compound & space group & system & theory & remark & result \\
\hline
rhombohedral ZnPS$_{3}$ & R$\bar{3}$ & sheet, 1-layer slab & HSE06+D3 & - & EA 3.31 eV \\
monoclinic Mg$_{2}$ZnAl$_{3}$Sb$_{3}$Te$_{3}$ & Cm & - & DD-RSH-CAM & - & calculated bandgap 2.18 eV \\
hexagonal Fe$_{3}$Sn$_{2}$Ge & P6/mmm & $\mathrm{As_{Ge}}$ defect, 1 out of 6 & WC & not the ground state & DOS within ~0.4 eV of E$_{F}$ 0.865 states/eV per atom; spin polarization P close to the Fermi level -27.02 %; total magnetization of the cell 35.64 Bohr magnetons; largest local spin magnetic moment μ$_{spin}$ 2.060 Bohr magnetons \\
tetragonal dihafnium silicide & I4/mcm & $\mathrm{Be_{Si}}$ defect, 1 out of 8 & PBEsol & - & DOS within ~0.4 eV of E$_{F}$ 0.643 states/eV per atom \\
monoclinic KLiZnTe$_{2}$(100) & C2/m & 6.0 Å slab & r2SCAN & - & EA 2.00 eV \\
B11 TiAg & P4/nmm & Co substituting for Ag, 1 in 16 & mBEEF & - & DOS within ~0.4 eV of E$_{F}$ 0.550 states/eV per atom \\
TaWSe4 & Pmma & neutral W vacancy, 24-atom cell & rVV10 & doubtful: the cells may differ in a second way, such as a distortion that only some of them made, so their differences needn't come from the stated change & DOS within ~0.4 eV of E$_{F}$ 0.456 states/eV per atom \\
rhombohedral barium hexafluoroplumbate(IV) & R$\bar{3}$ & (11$\bar{2}$0)-oriented surface, 11.1 Å slab & HSE06 & - & calculated bandgap 5.49 eV \\
Sn$_{2}$HfF$_{8}$ & - & neutral $\mathrm{V_{F}}$ defect (site 3 of 3) in a sheet, periodic cell with 33 atoms & PBEsol & doubtful & EA 3.44 eV \\
tetragonal lead diselenide & I4/mcm & $\mathrm{Bi_{Se}}$ defect, 1 out of 16 & LDA & doubtful: it includes the strain energy of another functional's geometry & substitutional energy 0.94 eV \\
MgHN & Ama2 & (110) surface, 7.0 Å film & HSE06 & - & EA 2.06 eV \\
tetragonal La$_{5}$Ga$_{4}$Al(101) & P4/mmm & 3.6 Å slab & r2SCAN+SOC & - & WF 3.01 eV \\
BaMgZn2Al2 & P-3m1 & neutral Al vacancy, 24-atom cell, from the pure elements & N12 & doubtful & ΔE$_{f}$ 0.79 eV \\
cubic Mn$_{4}$Co$_{8}$SnPb$_{3}$ & Pm$\bar{3}$m & - & PBEsol & - & mixing energy relative to MnCo$_{2}$Sn and MnCo$_{2}$Pb in the Fm$\bar{3}$m structure 0.592 meV/atom \\
BaPdN & P42/mmc & C substituting for N, 1 in 8 & HSE06 & doubtful: it includes the strain energy of another functional's geometry & substitutional energy 1.22 eV \\
monoclinic BaPt$_{2}$AsSb(010) & P2$_{1}$/m & 9.3 Å slab & PET-OMAD-S (machine-learned potential) & doubtful: the cells may differ in a second way, such as a distortion that only some of them made, so their differences needn't come from the stated change & surface energy γ 0.68 J/m^2 \\
cubic Zr$_{2}$CuTe$_{4}$ & Fd$\bar{3}$m & - & r2SCAN & - & cell length a 11.71 Å \\
hexagonal La$_{3}$Pt$_{2}$CuIn$_{3}$(10$\bar{1}$0) & P$\bar{6}$2m & 13.3 Å slab & PBEsol & - & surface energy γ 1.24 J/m^2 \\
monoclinic WCr$_{5}$(110) & C2/m & 11.0 Å slab & PET-OMat-S (machine-learned potential) & - & surface energy γ 3.32 J/m^2 \\
Ga5Al3N5P3 & P3m1 & Ge substituting for Ga (site 4 of 5), 1 in 15 & LDA & - & DOS within ~0.4 eV of E$_{F}$ 0.111 states/eV per atom \\
monoclinic Mg$_{2}$La$_{3}$In$_{4}$ & C2/m & - & r2SCAN & - & heat of formation -0.57 eV per atom \\
tetragonal Co$_{5}$Cu$_{2}$Al$_{7}$ & P4/mmm & $\mathrm{Ir_{Co}}$ defect (site 2 of 3), 20% Ir-doped & HSEsol & - & spin polarization P close to the Fermi level 4.00 %; total magnetization of the cell 2.812 Bohr magnetons; largest local spin magnetic moment μ$_{spin}$ 1.045 Bohr magnetons \\
VRh$_{8}$ & - & (100) film, approx. thickness: 8 Å, orientation: {110} (parent cubic basis), substitution: Ni for outermost Rh & BEEF-vdW & doubtful & WF 4.70 eV \\
rhombohedral HfSeH$_{2}$ & R$\bar{3}$m & - & rVV10 & - & B$_{0}$ 57 GPa \\